Simulation summary

O6 Pb1 Ru1 Sc2 in R3, #146 by GGA-PBEsol -> formation energy per atom -2.22 eV per atom
C1 Si1 Ti2 in P63/mmc, #194 by HSE06 hybrid DFT -> formation energy per atom -0.93 eV per atom
Co2 Pd1 Sn4 in R-3m, #166 by BLYP -> formation energy per atom 0.07 eV per atom
Ag1 Cs2 F4 Rb1 in Immm, #71 by PET-MAD-S 1.6 (machine-learned potential) -> formation energy per atom -2.41 eV per atom
Ag1 Cd1 Li1 Se3 Si1 Te1 in P1, #1 by SevenNet-l3i5 (machine-learned potential) -> formation energy per atom -0.54 eV per atom
Nb4 Ru1 in I4/m, #87 by optPBE-vdW -> formation energy per atom -0.18 eV per atom
Sb1 Sc1 Se1 Te2 in C2/m, #12 by r²SCAN+D3(BJ) -> formation energy per atom -0.94 eV per atom
Ag1 Al1 Cu1 Ir1 in F-43m, #216 by HSE06 hybrid DFT -> formation energy per atom -0.25 eV per atom
ordered CdS0.4Te0.6 in I-4m2, #119 by WC -> formation energy per atom -0.41 eV per atom
Ge2 Mg1 Pt1 Sr1 in I-4m2, #119 by WC (remark: doubtful: it includes the strain energy of another functional's geometry) -> formation energy per atom -0.67 eV per atom
SnGe4C7 in P3m1 by GGA-PBEsol -> formation energy per atom 0.74 eV per atom
barium bromide iodide in Pnma, #62 by rev-vdW-DF2 (remark: doubtful: it includes the strain energy of another functional's geometry) -> formation energy per atom -2.38 eV per atom
Ca2 La1 Lu1 in P4mm, #99 by PET-OMat-S (machine-learned potential) -> formation energy per atom 0.06 eV per atom
As2 B3 In1 Sb2 in C2, #5 by r2SCAN meta-GGA -> formation energy per atom 0.26 eV per atom
Mo1 N2 Nb1 in Pnnm, #58 by RPA@r²SCAN (remark: doubtful: it includes the strain energy of another functional's geometry) -> formation energy per atom -0.75 eV per atom
As1 Co1 Te1 in Pmn21, #31 by r2SCAN meta-GGA (remark: doubtful: two programs disagree under PBEsol) -> formation energy per atom -0.23 eV per atom